Calculated properties

Q: What does hybrid DFT (HSE06) give for a C dopant on a N site (CN) (site 5 of 5) in Sc3In3Ga2N8 (C2/m) (site fraction 1/24) (remark: doubtful)?
A: The calculated widest gap near the Fermi level is 1.018 eV.

Task: estimate the HISS result for a Sn dopant on an Al site (SnAl) in K2H2AlOF5 (Cmcm) (site fraction 1/4).
Answer: calculated widest gap near the Fermi level 4.671 eV, calculated gap between filled and empty levels 1.996 eV and net spin moment of the cell 1 μB

Task: estimate the hybrid DFT (HSE06) result for a Si dopant on an In site (SiIn) in InAl3As4 (P3m1) (site fraction 1/4).
Answer: calculated widest gap near the Fermi level 1.443 eV and calculated gap between filled and empty levels 0.000 eV

Task: estimate the r2SCAN+rVV10 result for a neutral In-on-Al antisite (next to 3 As and 1 P) in In3AlP3As (Cm) (32-atom cell).
Answer: calculated widest gap near the Fermi level 1.295 eV and calculated gap between filled and empty levels 1.295 eV

Q: What does DFT (LDA) give for SbAsTe3 (Pnma)?
A: The calculated widest gap near the Fermi level is 0.444 eV and the calculated gap between filled and empty levels is 0.444 eV.

Q: What does TM give for a Pt dopant on a Ge site (PtGe) in alpha-PbO2-type GeO2 (Pbcn) (site fraction 1/16)?
A: The calculated widest gap near the Fermi level is 1.882 eV and the calculated gap between filled and empty levels is 1.882 eV.
When undoped GeO2 (amorphous) is measured, the optical gap is 5.6 eV (absorption edge, fused glass).

Task: estimate the hybrid DFT (HSE06) result for zinc-blende GaP.
Answer: calculated widest gap near the Fermi level 2.279 eV and calculated gap between filled and empty levels 2.279 eV
In the lab, it shows a band gap of 2.25 eV (zincblende, 300 K).

Q: What does DFT (LDA) give for a neutral Br vacancy (VBr) (site 2 of 2) in Ga2PbBr6 (R3) (36-atom simulation cell)?
A: The calculated widest gap near the Fermi level is 1.157 eV and the calculated gap between filled and empty levels is 0.329 eV.

Q: What does hybrid DFT (HSE06) give for Rb2ZnAsH (P21/m)?
A: The calculated widest gap near the Fermi level is 2.271 eV and the calculated gap between filled and empty levels is 2.271 eV.

Task: estimate the DD-r2SCANH result for GaAl7P8 (P-42m).
Answer: calculated widest gap near the Fermi level 2.542 eV and calculated gap between filled and empty levels 2.542 eV

Task: estimate the hybrid DFT (HSE06) result for an Al dopant on a Cd site (AlCd) (site 4 of 5) in Cd7HgS7Se (Cm) (site fraction 1/14).
Answer: calculated widest gap near the Fermi level 1.617 eV and calculated gap between filled and empty levels 0.000 eV

Q: What does optPBE-vdW give for a Fe dopant on a S site (FeS) in SO3 (P21/c) (site fraction 1/8)?
A: The calculated widest gap near the Fermi level is 1.999 eV and the calculated gap between filled and empty levels is 0.601 eV.